{"compound": "In3Al2N5", "space_group": "No. 44", "system": "neutral Vac_Al, 30-atom cell", "method": "PBEsol", "net spin magnetization integrated over the cell [μ_B]": 3, "largest local spin magnetic moment μ_spin [μ_B]": 0.583}
{"compound": "Sc2Ti2Ge2N", "space_group": "I4/mmm", "method": "PET-MAD-S 1.6 (machine-learned potential)", "Hill-averaged shear modulus GH [GPa]": 56.05, "modulus of elasticity (Hill average) [GPa]": 144.2, "C11 [GPa]": 209.1, "C12 [GPa]": 92.19, "C13 [GPa]": 50.19, "C33 [GPa]": 211.2}
{"compound": "BaSrSi", "space_group": "No. 62", "system": "neutral Sr_Ba, 24-atom cell, from the pure elements", "method": "LDA", "remark": "doubtful: it includes the strain energy of another functional's geometry", "defect formation enthalpy ΔHf [eV]": 0.1}
{"compound": "YIr2P2", "space_group": "P4/nmm", "method": "PBEsol", "E_form [eV atom⁻¹]": -1.1}
{"compound": "chalcopyrite CuGaTe2", "system": "Sn_Cu, 1 in 8", "method": "r²SCAN+rVV10", "remark": "doubtful: it includes the strain energy of another functional's geometry", "substitution energy [eV]": 2.1}
{"compound": "TaPd3", "system": "(10-10) film, about 14 Å thick ({10-10} on the underlying hexagonal axes), with Au for the outermost Pd", "method": "rMS-RPBEl", "work function [eV]": 4.7}
{"compound": "Sc3HfAl8", "space_group": "R3m", "system": "Y substituting for Sc (next to 12 Al, 1 Hf and 3 Sc), 1 in 12", "method": "r2SCAN", "a-axis lattice constant [Å]": 5.330, "lattice constant c [Å]": 26.12, "average bond length at the dopant site (16 nearest neighbors) [Å]": 3.196, "ΔV/V (per-atom volumes) [%]": 0.773}
{"compound": "SrPt2GaGe", "space_group": "No. 129", "system": "neutral Ga_i, 30-atom cell, from the pure elements", "method": "optB88-vdW", "remark": "doubtful: it includes the strain energy of another functional's geometry", "defect formation enthalpy ΔHf [eV]": 2.3}
{"compound": "NaAg3Al2B2S8", "space_group": "No. 5", "method": "r2SCAN", "orientationally averaged effective hole mass (harmonic average) [mₑ]": 1.375, "median optical excitation energy [eV]": 6.662}
{"compound": "La2IrPd", "space_group": "No. 225", "method": "SOGGA", "density of states within about 0.2 eV of the Fermi energy [states/eV per atom]": 0.645, "Fermi-surface average of vF [10⁵ m/s]": 5.289}
{"compound": "ZnSnO3", "space_group": "Pnc2", "system": "neutral Sn-on-Zn antisite, 40-atom cell, from the pure elements", "method": "SCAN", "remark": "doubtful: it includes the strain energy of another functional's geometry", "defect formation enthalpy ΔHf [eV]": 2.1}
{"compound": "ScZrCu4Ga2", "space_group": "P-6m2", "system": "(11-20) surface, 4.2 Å film", "method": "HSE06", "density of states within about 0.2 eV of the Fermi energy [states/eV per atom]": 0.425}
{"compound": "Hf6Si2P", "space_group": "P-62m", "system": "(10-10) surface, 12.4 Å film", "method": "PBEsol", "work function [eV]": 4.0}
{"compound": "V4W5", "space_group": "C2/m", "system": "(001) surface, 19.5 Å film", "method": "PBEsol", "surface energy σ [J/m2]": 3.9}
{"compound": "GaAlO2", "space_group": "R-3m", "system": "F substituting for O, 1 in 14", "method": "MS1", "calculated occupied-unoccupied gap [eV]": 0.000}
{"compound": "Hf2VC3", "space_group": "No. 139", "method": "PBEsol", "V/N [Å^3/atom]": 11}
{"compound": "Cd2Hg2SSe3", "space_group": "No. 156", "system": "(11-20) face, 6.4 Å film", "method": "HSE06", "calculated band gap [eV]": 2.3}
{"compound": "NiAu3", "space_group": "P4/mmm", "system": "(110) surface, 4.1 Å film", "method": "PBEsol+SOC", "surface energy σ [J/m2]": 1.5}
{"compound": "MnSe", "space_group": "I-4m2", "system": "Al substituting for Mn, 1 in 16", "method": "LDA", "remark": "doubtful: it includes the strain energy of another functional's geometry", "substitution energy [eV]": -0.4}
{"compound": "Au4GeBi2", "space_group": "No. 11", "system": "(110) face, 9.0 Å film", "method": "PBEsol", "calculated band gap [eV]": 0.0}
{"compound": "GaAl4N2P3", "space_group": "No. 119", "method": "CAM-B3LYP", "calculated largest energy gap near the Fermi level [eV]": 3.420, "calculated occupied-unoccupied gap [eV]": 3.420}
{"compound": "Sc3As2S", "system": "(010) surface slab, about 8 Å thick, with Al for the outermost Sc", "method": "PBEsol", "remark": "doubtful", "work function [eV]": 4.7}
{"compound": "Ce2N2Se", "space_group": "P-3m1", "method": "HSE06", "calculated lowest direct bandgap [eV]": 1.961}
{"compound": "Ga6PAs5", "space_group": "No. 5", "system": "(100) face, 17.9 Å film", "method": "PBEsol", "ionization energy [eV]": 4.9}